Simulation summary

Crystal & Symmetry & Method & Remark & Mixing energy relative to Al$_2$PAs and Ga$_2$PAs in the P4/mmm structure [meV atom⁻¹] \\
\hline
AlGaPAs & I-4m2 & GFN1-xTB (tight binding) & doubtful: the cell and its end members may not have kept one structure & -38.55 \\